Simulation summary

- H-terminated Si₀.₅Ge₀.₅(100)-(2×1) with one H per dimer atom, etch step (*Ge)2(*SiH)Ge• + CH2F2(g) → (*Ge)2(*SiH)GeF + CH2F(g) (the dangling bond taking F from CH2F2), 1.22 nm² slab model: HSE06-D3(BJ)//r2SCAN+rVV10 (remark: its k-points omit Γ, so the gap may be too wide; one random arrangement of the alloy) theoretical initial thin-slab band gap including surface states 1.24 eV, vacuum-aligned HOMO level of the starting slab -5.15 eV, vacuum-referenced lowest unoccupied eigenvalue of the slab prior to the step -3.92 eV, theoretical thin-slab band gap including surface states at the transition state 0.98 eV, theoretical HOMO–LUMO gap of the thin slab after the step (including surface states, any gaseous product removed) 2.04 eV, slab HOMO energy vs. vacuum after reaction, with any gas-phase product removed -5.60 eV
- (110) surface of germanium with every outermost atom terminated by a single hydrogen atom, etch step (*Ge)(*GeH)2Ge• + Br2(g) → (*Ge)(*GeH)2GeBr + Br(g) (the dangling bond taking Br from Br2), 1.36 nm² slab model: HSE06-D3(BJ)//r2SCAN+rVV10 (remark: its k-points omit Γ, so the gap may be too wide) theoretical initial thin-slab band gap including surface states 1.14 eV, vacuum-aligned HOMO level of the starting slab -5.04 eV, vacuum-referenced lowest unoccupied eigenvalue of the slab prior to the step -3.90 eV, theoretical HOMO–LUMO gap of the thin slab after the step (including surface states, any gaseous product removed) 2.46 eV, slab HOMO energy vs. vacuum after reaction, with any gas-phase product removed -5.38 eV, lowest unoccupied energy level of the slab relative to vacuum after the reaction step and removal of any gaseous product -2.93 eV
- β-Si₃N₄(101̄0) with surface group densities of 4.5 nm⁻² for NH₂ and 4.5 nm⁻² for NH, etch step (*N)3Si(NH2) + HF(g) + H2O(g) → (*N)2SiF(NH2) + *NH + H2O(g) (HF breaking the Si-N back bond, with H2O as the proton's relay), 1.32 nm² slab model: HSE06-D3(BJ)//r2SCAN+rVV10 theoretical initial thin-slab band gap including surface states 4.68 eV, vacuum-aligned HOMO level of the starting slab -5.51 eV, vacuum-referenced lowest unoccupied eigenvalue of the slab prior to the step -0.84 eV, theoretical HOMO–LUMO gap of the thin slab after the step (including surface states, any gaseous product removed) 4.84 eV, slab HOMO energy vs. vacuum after reaction, with any gas-phase product removed -5.66 eV, lowest unoccupied energy level of the slab relative to vacuum after the reaction step and removal of any gaseous product -0.82 eV
- SiO₂(101) (α-cristobalite, 4.9 single silanols/nm²), reaction Sn-O-H* + Sn(NMe2)4 → Sn-O-Sn(NMe2)3* + HNMe2 (next cycle's ligand exchange; following O-H* + SnCl4 → O-SnCl3* + HCl and then O-SnCl3* + H2O → O-SnCl2(OH)* + HCl and then O-SnCl2(OH)* + H2O → O-SnCl(OH)2* + HCl and then O-SnCl(OH)2* + H2O → O-Sn(OH)3* + HCl; the grafted Sn is bonded to one O and one OH of the surface), lateral cell size 1.63 nm²: HSE06-D3(BJ)//r2SCAN+rVV10 (remark: the starting surface has a lower form) theoretical band gap of the thin slab before the reaction step (surface states included) 6.18 eV, vacuum-referenced highest occupied level of the unreacted slab -8.82 eV, lowest unoccupied eigenvalue of the slab prior to the step (E_vac = 0) -2.64 eV, theoretical band gap of the thin slab at the transition state (surface states included) 3.92 eV, theoretical post-reaction bandgap of the thin slab with surface states included and any volatile product desorbed 3.81 eV, slab HOMO energy vs. vacuum after reaction (any gas-phase product removed) -5.37 eV
- OH-Si(111) (every atop Si site bearing one OH), etch step (*Si)3Si(OH) + HCl(g) → (*Si)2SiCl(OH) + *SiH (HCl breaking the Si-Si back bond), 1.15 nm² slab model: r2SCAN+rVV10 (remark: its k-points omit Γ, so the gap may be too wide) theoretical initial thin-slab band gap including surface states 1.30 eV, theoretical energy gap E_g of the thin slab with its surface states after reaction, before product desorption 1.37 eV